DFT results

Q: What does r2SCAN give for an O vacancy with added 2 H near the interface of SiO2 on Si0.5Ge0.5(001) strained to Si (within Si0.5Ge0.5, 0.3 Å from interface no. 1) (remark: one site in one model; one charge is only metastable; the same calculation in HSE06 missed its lab check)?
A: The thermodynamic charge-state transition energy (+2/+1) from the valence band top of Si0.5Ge0.5 is -0.22 eV, the thermodynamic charge-state transition energy (+2/0) from the valence band top of Si0.5Ge0.5 is -1.40 eV and the thermodynamic charge-state transition energy (+1/0) from the valence band top of Si0.5Ge0.5 is -2.59 eV.